Calculated properties

r²SCAN predicts that PdPt₂Au₉ (space group P4/mmm, no. 123) has a mean imaginary part of the interband dielectric function from 800 to 2500 nm of 16.
r²SCAN predicts that Rb₂BaPuF₈ (space group I4̄m2, no. 119) has an atomic volume of 18.7 Å3/atom.
r²SCAN predicts that Ca3PdAl3Si2 (space group P-62m) has an atomic volume of 20.1 Å3/atom.
r²SCAN predicts that Cu2Au2Ga (space group C2/c) has a reflectance at 450 nm of 56 %, a reflectance at 550 nm of 69 %, a reflectance at 633 nm of 78 % and a reflectance at 650 nm of 79 %.
r²SCAN predicts that AgCuPO4 (space group Pbca) has a shortest P–O bond length of 1.53 Å, a shortest Cu–O bond length of 1.91 Å and a shortest Ag–O bond length of 2.32 Å.
r²SCAN gives BaCu₃Zn₂ (space group P6/mmm, no. 191) an average atomic basin volume of barium from Bader analysis of 24.9 Å³, an average atomic basin volume of copper from Bader analysis of 17.0 Å³ and an average atomic basin volume of zinc from Bader analysis of 15.6 Å³.
r²SCAN predicts that PbSb2O6-type CaSb2O6 (space group P-31m) has an electron effective mass m* of 0.42 m0.
r2SCAN shifted to the HSE06 gap gives CeMgPN (space group R3̄m, no. 166) a n(0) of 3.14, a high-frequency dielectric constant of 9.88, a n at 589 nm of 4.50, a static electronic birefringence of 0.240, a 589 nm birefringence of 0.226 and a photon energy at which the direct absorption coefficient reaches 1 μm⁻¹ of 1.93 eV.
r2SCAN+rVV10 gives Tl4Tb3YS8 (space group R-3m) a me* (∥ ab) of 1.3 m0 and a c-axis electron effective mass of 0.80 m0.
r2SCAN+U predicts that Ba₃Y₂NpO₉ (space group Immm, no. 71) has an absolute local spin moment on Np including SOC of 0.97 μB.
r²SCAN gives ScFeBC (space group P4/nmm, no. 129) a modulus of rigidity of 104 GPa, an E of 258 GPa, a Poisson's ratio of 0.24, a mass per unit volume of 4.71 g cm⁻³, a bulk modulus of 165 GPa and an AU of 0.47.
r2SCAN+rVV10 gives La₃AuN (space group P4/mbm, no. 127) a n(N 2p) per atom summed over filled states of 3.9 and a DOS-weighted average of E − EF over occupied N 2p states of -3.12 eV.